compound	symmetry	case	method	remark	result
I/Cu(110) with 1.4 I atoms nm⁻² adsorbed on the originally clean surface	-	reaction HI(g) → I(surface) + 1/2 H2(g), surface unit cell of 0.72 nm²	rev-vdW-DF2//r2SCAN+rVV10	r2SCAN+rVV10 missed its lab check	average reaction energy from zero to this coverage -1.90 eV
clean Ru(0001) surface	-	inhibitor layer of 1-hexyne (bound by BuCCH → C6H9* + ½ H2), 1.57 nm² surface unit cell	optB88-vdW//r2SCAN+rVV10	r2SCAN+rVV10 missed its lab check on layers' densities and losses	maximum coverage before sites run out or added molecules gain over 2.0 eV less than the first 6.3 molecules per nm²
amorphous SiCN:H dielectric whose H atomic fraction is 39% (represented by Si<sub>36</sub>N<sub>22</sub>C<sub>28</sub>H<sub>54</sub>)	-	one Ar atom, min.-energy site, 1 cell, d(center–nearest atom) = 2.94 Å in pristine glass, min. contact d(Ar···H) = 2.95 Å	r2SCAN+rVV10	not checked against measurements; the glass is a bond-switching model	solution energy E<sub>sol</sub> (gas-phase reference, negative = bound) -0.26 eV; ZPE correction to the solution energy 0.01 eV
O vacancy with added F near the interface of La-doped HfO2/SiO2 on Si(001)	-	0.2 Å into the amorphous HfO2 from interface 2, the first interface of SiO2 with HfO2	HSE06 hybrid DFT	one site in one model; includes a wider rearrangement of the stack; a lower structure may be missing; not checked against measurements	binding energy (positive if bound) relative to interstitial F 4.0 Å into the amorphous HfO2 (Fermi level at the VBM of Si) 0.38 eV; binding energy (positive if bound) relative to interstitial F 4.0 Å into the amorphous HfO2 (Fermi level at mid-gap of Si) 0.38 eV; binding energy (positive if bound) relative to interstitial F 4.0 Å into the amorphous HfO2 (Fermi level at the CBM of Si) 0.38 eV
the reaction cyclo[CCCHCH(O)CHCH]* + O* → cyclo[CCCCHCH(O)CH]* + OH* on Mo(110)	-	-	rev-vdW-DF2	not checked against measurements	reaction energy E<sub>rxn</sub>, non-interacting separate adsorbates 1.38 eV
C	Fd-3m	Pt on C's site	HSE06 hybrid DFT	a charge may not be stable	lowest stable charge state -2 e
single N-for-O substitution in an amorphous oxide with cation composition In:Ga:Zn = 2:1:1	-	on O site, pre-defect bond distances to Ga/Zn/In = 1.84/1.86/2.14 Å	HSE06 hybrid DFT	a learned potential made the glass; not checked against measurements, and a related check on crystals missed; a single hole may be bound too weakly; one site in one model; includes a lasting rearrangement of the glass	correlation energy U including structural relaxation -0.80 eV
amorphous form of InGaZnO<sub>4</sub>	-	O atom (bonded to 2 In and 2 Ga; to 2 In and 1 Ga without the defect; 2.24 Å from the defect) at an O vacancy (charge 0; the missing O was bonded to 2 Ga and 1 Zn; nearest metals Ga at 1.6 Å, Zn at 1.6 Å, Ga at 1.7 Å, Zn at 3.1 Å and In at 3.3 Å)	HSE06 on r2SCAN geometries	such values missed their lab check; a learned potential made the glass	¹⁷O quadrupole coupling C_Q (eQV_zz/h) 3.86 MHz
Al<sub>3</sub>Zr (zirconium trialuminide)	I4/mmm	nitrogen at an interstitial site, Strukturbericht D0_23	r2SCAN meta-GGA	another form has nearly the same energy	ΔV<sub>rel</sub>, 200-site supercell 5.3 Å^3; minimum interatomic distance between the defect atom and Al 2.00 Å; Bader charge of the N defect atom -2.75 e
bare Ge(100), with buckled dimers (p(2×2))	-	reaction Ge2H6 → GeH2(GeH3)* + H*, 1.28 nm² cell, gas at 10 Pa	transition-state theory on HSE06-D3(BJ)//r2SCAN+rVV10	r2SCAN+rVV10 missed its lab check on sticking probabilities; a lower path may exist; with estimated vibrations	Arrhenius parameter E<sub>a</sub> for the rate constant from the adsorbed state at 250 °C 0.63 eV; log k (base 10, k in s⁻¹) for the surface reaction from the adsorbed state at 250 °C 8.1; log10(k<sub>rev</sub>/s⁻¹) at 250 °C -2.4; lg(r<sub>f</sub> / s⁻¹) per site, reverse reaction excluded, T = 250 °C 3.2
TiN	Fm-3m	in tension along [111], other stresses relaxed	DFT (PBEsol)	the same calculation in r2SCAN missed its lab check; in r2SCAN an instability sets in before the peak	ideal tensile strength (first maximum of the true stress) 109.6 GPa
amorphous multicomponent oxide with In, Ga and Zn cations in a mole ratio of 1:1:2	-	Zn atom (bonded to 4 O at 1.83 to 2.08 Å), non-defective cell, melt-quench realization 4	LAK on r2SCAN geometries	such values missed their lab check; a learned potential made the glass	⁶⁷Zn quadrupolar coupling constant C_Q -30.4 MHz
Si(111) whose top-layer Si atoms each carry one H	-	etch step (*Si)SiCl3 + Cl(g) → *Si• + SiCl4(g) (Cl• breaking the last Si-Si back bond), surface unit cell of 1.15 nm²	RPBE//r2SCAN+rVV10	r2SCAN+rVV10 missed its lab check on barriers; a barrierless path may exist; a lower path may exist; semilocal DFT tends to lower or remove radicals' barriers; the saddle covers only part of the step; the saddle may be that of another motion; without the halogen atom's spin-orbit coupling	E<sub>TS</sub> relative to the separated reactants -0.25 eV
α-quartz silicon dioxide	-	platinum at an interstitial site, lowest formation energy configuration for each q	DD-r2SCAN	not checked against measurements	(+/0) thermodynamic transition level above the valence band edge 5.63 eV; pressure coefficient of the (+1/0) transition level relative to the valence band maximum 41 meV/GPa; ∂(E<sub>CBM</sub> − ε(+1/0))/∂P 88 meV/GPa
CH<sub>2</sub>CHCHCH<sub>2</sub>* on Ir(211)	-	-	r2SCAN+rVV10//rev-vdW-DF2	the same calculation in rev-vdW-DF2 missed its lab check	chemisorption or physisorption energy (negative if bound) -3.80 eV; reaction energy of formation from gaseous CH<sub>4</sub> and gaseous H<sub>2</sub> 1.55 eV
ZrO2	Pca21	Sb on Zr's site, with the pure elements as reservoirs	rev-vdW-DF2 with HSE06 band edges	not checked against measurements	E<sub>form</sub> (E<sub>F</sub> at midgap) 7.25 eV; thermodynamically stable charge state at E<sub>F</sub> = E<sub>VBM</sub> + E<sub>g</sub>/2 1 e
(0001)-oriented LaF<sub>3</sub> surface	-	reaction La* + 3 F* + CH3SH(g) → La vacancy + LaF2(SCH3)(g) + HF(g) at a top La atom (originally bonded to 9 F), surface unit cell of 1.33 nm²	r2SCAN+rVV10	this method missed its lab check on which materials etch	overall ΔE per removed atom 7.25 eV
amorphous Si<sub>3</sub>N<sub>4</sub> with surface densities of 4.3 NH<sub>2</sub> and 4.3 NH per nm²	-	thiophene adsorbed, 1.16 nm² surface unit cell	r2SCAN+rVV10	one patch of a glass that a learned potential made; the slab has a lower form	closest H···N contact, H of the molecule to N of the surface 2.52 Å; Bader charge of the adsorbate -0.01 e
RuSi	Pm-3m	interstitial F, most stable site, F next to 1 Si, host Si displaced off the lattice sites, F taken from F2 gas	RPBE on rescaled r2SCAN geometries	not checked against measurements	solution energy without ZPE correction 2.66 eV; impurity solution energy after r2SCAN zero-point correction 2.71 eV
Ia-3 In<sub>2</sub>O<sub>3</sub> containing 1.9×10²¹ W atoms/cm³ in place of 6.25% of the In atoms	-	ordered neutral dopants, site CN = 6 (O neighbors), undoped-host lattice (r2SCAN), site sym. 2, w/o SOC	HSE06 on r2SCAN geometries	this method missed its lab check; another form is close in energy, and other methods may prefer it	calculated bandgap shift of the undoped host with the same number of added electrons and a uniform compensating background -0.203 eV; blue shift of the absorption edge of the undoped host at the same electron concentration in jellium 1.597 eV; optical effective mass of the undoped host with the same number of electrons added in a jellium background 0.428 m0; Drude plasma frequency of the pristine host with the same electron concentration and a uniform compensating background 2.48 eV
aqueous cleavage of the B-O bond of B(OH)2-OSi(OH)3 (a cluster model of borosilicate glass) by HF with acetic acid	-	extra explicit H2O: 3, etchant: 1 mol/L, preassociated, mechanism: associative	LC-ωPBE-D3(BJ)/SMD//B3LYP-D4	this method missed its lab check; the change with temperature is unreliable	log10 k (Eyring, per bond, k in s⁻¹, 80 °C, 1 M preassociated etchant) 4.7
electron-impact cracking of CoI<sub>3</sub> gas to CoI<sub>2</sub>⁺ + I + 2e⁻	-	-	ωB97M-V//ωB97X-D3(BJ)	not checked against measurements; includes a large, rough spin-orbit shift; a ground state's spin is unsure	0 K thermochemical limit for the reaction 10.19 eV
hafnium at an interstitial site near the junction of monoclinic-phase HfO<sub>2</sub>(001) and amorphous SiO<sub>2</sub>	-	1.1 Å deep in the amorphous SiO<sub>2</sub> measured from interface #2, number of O bonds 5 for charge +4 e and 6 for charge -2 e	HISS	one site in one model; shallow levels aren't counted; includes a wider rearrangement of the stack; the defect moves or rebonds away from this site	favored charge state at E<sub>F</sub> = E<sub>V</sub> of monoclinic HfO<sub>2</sub> 4 e; charge state of lowest formation energy, Fermi level at the CBM of monoclinic HfO<sub>2</sub> -2 e
MgNi2P	Pnma	r2SCAN structure, axes c < b < a	HSE06 hybrid DFT	-	ρλ along the a axis at constant λ 44.3 ×10⁻¹⁶ Ω m²; b-axis ρ₀λ figure of merit in the constant-mean-free-path approximation 22.0 ×10⁻¹⁶ Ω m²; ρλ along the c axis at constant λ 21.2 ×10⁻¹⁶ Ω m²; constant-mean-free-path ρλ (harmonic mean over the three principal axes) 26.0 ×10⁻¹⁶ Ω m²
the gas-phase silylation Ta((CH3)3CN)(N(CH3)2)3 + Si2H6 → Ta((CH3)3CN)(N(CH3)2)2(SiH3) + SiH3N(CH3)2	-	-	ωB97M-V//ωB97X-D3(BJ)	-	Eckart tunnelling factor κ at 100 °C for the highest TS 1; Eckart tunnelling factor κ at 200 °C for the highest TS 1; Eckart tunnelling factor κ at 300 °C for the highest TS 1; Eckart tunnelling factor κ at 400 °C for the highest TS 1
the gas-phase dissociative ionization e⁻ + TeO2Cl → TeOCl⁺ + O + 2 e⁻	-	-	r2SCAN-D4//ωB97X-D3(BJ)	not checked against measurements	0 K thermochemical limit for the reaction 11.72 eV
gas-phase reaction CH3C(O)OH + Si(OH)(OSiH3)3 → H2O + Si(OSiH3)3(OC(O)(CH3))	-	second reactant: a molecular model of a lone silanol; surface modeled: silica	ωB97X-D3(BJ)	-	d(H-O) for the reacting bond of reactant 1 0.97 Å; first-reactant Mayer bond order for the H–O bond that undergoes reaction 0.95; length of the reacting Si–O bond in the second reactant 1.63 Å; Mayer bond order of the reacting Si-O bond in the second reactant 1.34; Hirshfeld atomic charge of Si at the reaction center in reactant 2 0.61 e
Si<sub>22</sub>C<sub>22</sub>O<sub>33</sub>H<sub>66</sub> supercell representing low-k OSG (SiCOH) with one terminal methyl per Si	-	reaction Si-O + H2O → Si-OH + H-O of one molecule with one Si-O bond, a single typical 1.63 Å bond between the attacked Si (bound to 3 O, 1 C) and the leaving O (bound to 2 Si, bond angle 130°)	r2SCAN+rVV10	not checked against measurements; the glass is a bond-switching model	energy of the unreacted molecule adjacent to the bond vs. the isolated molecule and guest-free glass -0.45 eV
the reaction Mo(C6H6)* → Mo* + C6H6* on Si-terminated hexagonal MoSi2(10-11)	-	-	rev-vdW-DF2	the saddle has no imaginary mode on a rigid slab; a much lower path may exist; DFT didn't follow the whole path	r(Mo···C) of the scissile bond in the transition structure 2.49 Å; net charge on the adsorbate at the saddle point (Bader partitioning) -0.73 e; ZPE difference between transition state and initial state -0.10 eV
β-Ga2O3 (C2/m) with Hf on 4.17% of the Ga sites (1.6×10²¹ cm⁻³)	-	periodic array of neutral dopants, site beside 6 O, at the undoped r2SCAN lattice, site symmetry m, no spin-orbit coupling	HSE06 on r2SCAN geometries	not checked against measurements	free-electron density normalized to the dopant density (n/N<sub>dop</sub>) 1; calculated band gap E<sub>g</sub> of the undoped host 4.149 eV
CoH(PF<sub>3</sub>)<sub>4</sub>(ads) on CoSi(100) with Co/Si termination	-	-	RPBE//rev-vdW-DF2	the same calculation in rev-vdW-DF2 missed its lab check	chemisorption or physisorption energy (negative if bound) 0.58 eV; reaction energy to form it from solid cobalt and gaseous HF, PH<sub>3</sub> and H<sub>2</sub> -4.91 eV
CCHCHCCHC adsorbed on Rh(111) already carrying 6.0 O adatoms per square nanometre	-	1.01 nm² surface supercell	r2SCAN+rVV10//rev-vdW-DF2	the same calculation in rev-vdW-DF2 missed its lab check on clean surfaces; the slab's lower magnetic state isn't used	reaction energy of formation from gaseous CH<sub>4</sub> and gaseous H<sub>2</sub> 7.97 eV; ΔE<sub>ads</sub> relative to the clean surface (positive = weaker adsorption) 1.26 eV